Simulation summary

a-InGaZnO4 (low density, 5.24 g/cc), Ga atom (neighbours O at 1.84, 1.84 and 1.88 Å; nearest metal Zn at 3.04 Å; 1.84 Å from the defect) with the most spin in its sphere at an O vacancy holding one H (charge 0; as H on metal; the missing O was bonded to 1 Ga and 2 Zn; nearest metals Ga at 1.8 Å, Zn at 1.9 Å, Zn at 2.1 Å, Zn at 2.8 Å and Zn at 3.8 Å); LAK on r2SCAN geometries (remark: a learned potential made the glass; it may ionize in a larger cell; this form is never the stable one in HSE06); s-channel spin population in the atom's projector augmented-wave sphere: 0.069 electrons; p contribution to the atom's net spin in its projector augmented-wave (PAW) sphere: 0.067 electrons; d spin density integrated over the atom's PAW sphere: 0.006 electrons
atomic O adsorbed on amorphous Al2O3 with 7.2 F per nm², adsorbate density 0.90 nm^-2; r2SCAN+rVV10 (remark: one small patch, and a learned potential made the glass; the surface is metastable, as it has a lower form; a bond of the surface opens); shortest bond from adsorbate O to surface Al: 1.83 Å; shortest bond from adsorbed O to substrate O: 1.48 Å
reaction LaOCl⁺(g) → LaO⁺(g) + Cl(g); ωB97M-V//ωB97X-D3(BJ) (remark: not checked against measurements); dissociation energy (T = 0 K): 1.25 eV
Si(100)-(2×1), with one NH2 and one H on each dimer, and every NH2 on the same side of the row, etch step (*Si)2(*SiH)Si(NH2) + H2O(g) + H2O(g) → (*Si)2(*SiH)Si(OH) + H2O(g) + NH3(g) (H2O replacing NH2, with a second H2O as the proton's relay), 1.18 nm² cell; HSE06-D3(BJ)//r2SCAN+rVV10 with a ωB97M-V cluster correction (remark: not checked against measurements); coadsorption energy E_coads of both reactant molecules (negative = bound): -1.07 eV; ΔE (separated reactants → separated products): -0.41 eV; energy of the adsorbed products relative to the separated reactants: -1.05 eV; desorption energy E_des of both gas-phase products: 0.64 eV
near-interface Ge dangling bond with three Ge back-bonds at Al2O3/Ge(001), 0.7 Å into the Ge from interface 1, the upper (001) face of Ge against Al2O3, total charge +1, reaction: Ge-H + H on an anion → bare Ge + H2; HISS (remark: one path at one site in one model; the atom ends bonded to another, not bare; an end point may not be fully relaxed; the reactants have a lower arrangement; not checked against measurements); reaction energy ΔE_r (E_FS − E_IS): 1.02 eV
amorphous SiO2 with 4.1 OH/nm², reaction O-H* + Zr(NMe2)4 → O-Zr(NMe2)3* + HNMe2 (Zr(NMe2)4 = tetrakis(dimethylamido)zirconium) at a full inhibitor layer of acetic acid (bound by AcOH + OH* → C2H3O2* + H2O; 3.4 per nm²), lateral cell area 1.45 nm², under 10 Pa of gas; transition-state theory on r2SCAN+rVV10 (remark: not checked against measurements; from a constrained structure, not a true saddle; one patch of a glass that a learned potential made; the slab has a lower form; with estimated vibrations); log10 of the net rate per site in s⁻¹ at 150 °C, ignoring competing reactions: -5.8; log10 of the net rate per site in s⁻¹ at 250 °C, ignoring competing reactions: -5.7; log10 of the net rate per site in s⁻¹ at 350 °C, ignoring competing reactions: -5.6
Ga on N's site in free-standing monolayer h-BN; r2SCAN+rVV10 (remark: depends on the cell's size; a lower bound, as the guest's own compounds aren't counted; not checked against measurements); zero-charge defect formation energy, boron-rich growth conditions, solid Ga as reference phase: 6.18 eV; zero-charge defect formation energy, nitrogen-rich growth conditions, solid Ga as reference phase: 8.87 eV
gas-phase dissociative electron attachment e⁻ + Sb(iPr)Cl2 → Sb(iPr)Cl⁻ + Cl; r2SCAN-D4//ωB97X-D3(BJ) (remark: not checked against measurements); thermochemical threshold at 0 K: 2.13 eV
amorphous InGaZnO_x (In/Ga/Zn molar ratio 4/1/1), In atom (bonded to 5 O; to 4 O without the defect; 3.41 Å from the defect) at interstitial H (charge -1; as a hydroxyl; nearest metals Zn at 2.5 Å, In at 2.8 Å, In at 2.8 Å, Ga at 3.0 Å and Ga at 3.1 Å); r²SCAN (remark: not checked against measurements; a learned potential made the glass; it may ionize in a larger cell; metals trap two of the electrons, and in HSE06 such forms are almost never as stable as charge +1; without the cell's charged background, about 0.2 eV higher per unit of positive charge; with the core hole its sign may differ); In 1s XPS binding energy shift (initial-state approximation) referenced to the mean of all In sites in the defect-free film: -0.04 eV; initial-state In 1s core-level shift (CLS) from the same atom's binding energy in the pristine structure: 0.00 eV
lanthanum-doped wurtzite GaN (33.3% of cation sites), (0001) film, -3% epitaxial strain, one Ga32La16N48 SQS supercell; r2SCAN+rVV10 (remark: not checked against measurements; functionals disagree widely); kt2 (electromechanical coupling): 0.8 %
bare cubic TaN(100), distorted, C atom (bonded to 3 H and C) of intact adsorbed EtOH, coverage 0.65 per nm²; RPBE ΔSCF on r2SCAN+rVV10 geometries (remark: not checked against measurements; the thin slab distorts; the surface is metastable, as it has a lower form; the slab is probably too thin, so it may be 0.4 eV off; the hole is probably overscreened in this small cell); core-level C 1s binding-energy shift (relative to C bonded to 3 H and C in gaseous EtOH, after adding the adsorbate-free surface's work function): -1.18 eV
amorphous InGaZnO_x (In/Ga/Zn molar ratio 2/1/1), Zn atom (neighbours O at 1.92, 1.93 and 2.19 Å; H at 1.63 and 1.68 Å; nearest metal Zn at 2.80 Å; 1.63 Å from the defect) at an O vacancy holding two H (charge +1; as two H on metals; the missing O was bonded to 1 In, 1 Ga and 1 Zn; nearest metals Zn at 1.7 Å, Ga at 2.0 Å, In at 2.3 Å, Ga at 2.8 Å and Zn at 3.6 Å); r²SCAN (remark: a learned potential made the glass; the structure isn't a minimum in HSE06; this form is never the stable one in HSE06); s-channel spin population in the atom's projector augmented-wave sphere: -0.008 electrons; p contribution to the atom's net spin in its projector augmented-wave (PAW) sphere: 0.006 electrons; d spin density integrated over the atom's PAW sphere: 0.083 electrons
gaseous IrMeF3, name: trifluoro(methyl)iridium; ωB97M-V//ωB97X-D3(BJ); proportion of Ir 5d character in the extra electron's orbital in the optimised anion structure: 80 %; proportion of F 2p character in the extra electron's orbital in the optimised anion structure: 15 %; r_rms of the extra electron's orbital in the relaxed anion: 1.3 Å
gas-phase reaction GaF3(PH3) → GaF3 + PH3; CCSD(T)//PBE0-D3(BJ); bond strength as the dissociation enthalpy at T = 298 K: 83.7 kJ mol⁻¹
monoclinic hafnium dioxide, N-for-O substitution next to H at an interstitial site, charge +2, at a 3-fold site of O, C1 symmetry, local vibrational mode: the 2nd highest of 3, a bend or wag of H across its bond to N; r²SCAN; fraction of the mode's kinetic energy localized on the defect's H atom: 0.92; fraction of the mode's kinetic energy localized on the defect's N atom: 0.04; fraction of the mode's kinetic energy on one O atom 1.49 Å from the defect N atom: 0.04
aqueous-phase scission of the germanium–silicon bond in Ge(OH)2F-SiH3 (a molecular model for SiGe) by the F⁻ ion, associative pathway, 3 additional explicit waters, etchant concentration 1 mol/L; PBE0-D3(BJ)/SMD//B3LYP-D4 (remark: this method missed its lab check; in ωB97M-V/SMD it lies below a neighboring minimum, so is no barrier from that side); relative Gibbs energy of TS1 (Ge-F formation, 25 °C, separated reactants taken as zero): 14.3 kJ mol⁻¹; TS3 free energy referenced to the free reactants (H transfer, 25 °C): 141.6 kJ mol⁻¹